{"formula": "cubic perovskite CsCdF3", "sg": "Pm-3m", "case": "+1.2% shear strain between [001] and [110]", "xc": "DFT (PBE)", "mean distance to the nearest neighbour [Å]": 2.465, "shortest distance from F to its first shell of neighbours [Å]": 2.279, "longest distance from F to its first shell of neighbours [Å]": 2.279}